Formula	Symmetry	System	Theory	Remark	Result
aqueous reaction of H2SO4 with Ti(OH)3-NHTi(OH)3 (a model cluster for the oxidised surface of titanium nitride) that breaks the Ti–N bond	-	3 additional explicit water molecules, 1 M preassociated etchant, incoming ligand binds to the metal first	ωB97M-V/SMD//B3LYP-D4	this method missed its lab check; the change with temperature is unreliable; rough, as its top isn't a saddle; the metal has fewer neighbors than in many solids, so may react far more easily than its film; the metal may hold too few waters; ωB97M-V's barriers on metals are below measured ones; forms with a further bridge, which can be much lower, were left out	ΔG‡(80 °C, largest rise from reactants or any earlier minimum) 39.7 kJ mol⁻¹; log10 k (Eyring, per bond, k in s⁻¹, 80 °C, 1 M preassociated etchant) 7.0; ΔG‡(160 °C, largest rise from reactants or any earlier minimum) 38.4 kJ mol⁻¹; log10 k (Eyring, per bond, k in s⁻¹, 160 °C, 1 M preassociated etchant) 8.3
aqueous cleavage of the B-O bond of B(OH)2-OPO(OH)2 (a cluster model of borophosphosilicate glass) by OH⁻	-	3 added explicit waters, c(etchant) = 1 mol/L, along the associative path	LC-ωPBE-D3(BJ)/SMD//B3LYP-D4	this method missed its lab check	ΔG‡(25 °C, largest rise from reactants or any earlier minimum) 27.3 kJ mol⁻¹; log10(k_Eyring/s⁻¹) per bond at 25 °C with 1 mol/L etchant 8.0
elementary step RhF2* + H* → RhF* + HF* on Al/Rh-terminated RhAl(110)	-	-	r2SCAN+rVV10//rev-vdW-DF2	the same calculation in rev-vdW-DF2 missed its lab check; only an estimate, as no saddle converged; further bonds break past the saddle	E_act vs. separately adsorbed reactants 1.65 eV
4H-SiC (11-20) surface with all dangling bonds capped by H	-	reaction NH2(g) + H* → NH3(g) (abstraction by a radical) at a surface Si atom, cell cross-section 1.07 nm² parallel to the surface	RPBE//r2SCAN+rVV10	not checked against measurements	adsorption energy before reaction (negative if bound) 0.00 eV; E_rxn (separated products vs. separated reactants) -1.06 eV; reaction energy to the adsorbed product state, referenced to the separated reactants, before desorption -1.04 eV; E_des (product) -0.02 eV
Mo	Im-3m	sulfur diffusing interstitially, at 1 bar S2, assuming a dilute solution and no compound formation	PBEsol + harmonic transition-state theory on rescaled r2SCAN geometries and vibrations	not checked against measurements; the barrier differs much at the rougher settings that chose the path	log10 P (permeability in atoms/m/s, T = 100 °C) -26.5; log10 P (permeability in atoms/m/s, T = 400 °C) -7.3; log10 P (permeability in atoms/m/s, T = 800 °C) 1.6
gaseous c-C4H3F5	-	name: 1,1,2,2,3-pentafluorocyclobutane	binary-encounter-Bethe (BEB) theory on Hartree-Fock orbitals with an ωB97M-V threshold	not checked against measurements	electron-impact total ionization cross section (TICS) at 100 eV 11.1 Å²; electron-impact total ionization cross section (TICS) at 200 eV 10.2 Å²; electron-impact total ionization cross section (TICS) at 500 eV 6.72 Å²; electron-impact total ionization cross section (TICS) at 1000 eV 4.27 Å²
bulk MgF2	P42/mnm	etch reaction MgF2(s) + 2 NH3(g) → MgF2(NH3)2(g)	ωB97M-V//r2SCAN+rVV10	only r2SCAN+rVV10 has a lab check's verdict	overall reaction energy, normalized per atom removed 1.97 eV
monolayer MoS2, with one top S in 16 missing	-	etch step SOCl2(g) → Cl (on 3 Mo) + SOCl (near the surface, with no covalent bond to it) (SOCl2 breaking its S-Cl bond), computational cell spanning 1.40 nm² in the surface plane	RPBE//r2SCAN+rVV10	not checked against measurements; the path was followed in a higher electronic state	product energy relative to the separated reactants 0.07 eV